{"compound": "amorphous WO3 with 4.1 × 10¹⁴ OH/cm² (model of W native oxide)", "system": "reaction Hf(NO3)4 → Hf(NO3)3* + NO3*, surface cell area 1.46 nm², p = 10 Pa", "method": "transition-state theory on ωB97M-V//r2SCAN+rVV10", "remark": "r2SCAN+rVV10 missed its lab check on sticking probabilities; one patch of a glass that a learned potential made; the product can fall back, so it assumes a further step that takes 1 s; the saddle covers only part of the step; with estimated vibrations", "log10(net TOF / s⁻¹) at 150 °C, without competing reactions": -3.0, "log10(net TOF / s⁻¹) at 250 °C, without competing reactions": -4.6, "log10(net TOF / s⁻¹) at 350 °C, without competing reactions": -6.2, "log10(net TOF / s⁻¹) at 450 °C, without competing reactions": -7.3}